DFT results

YTi₂Ga₂(100) (I4/mmm, tetragonal), 8.0 Å slab by hybrid DFT (HSE06) (remark: doubtful: the cells may be in different spin or electronic states, so their differences needn't come from the stated change) -> mean density of states in a window of roughly ±0.2 eV centred on EF 0.496 states/eV per atom, spin polarisation near the Fermi level 0.44 %, maximum atom-resolved spin moment 1.495 Bohr magnetons